Calculated properties

Ni5SiB in P4/mmm was studied in DFT-r2SCAN, where its mean atomic volume equals 9.9 Å³/atom.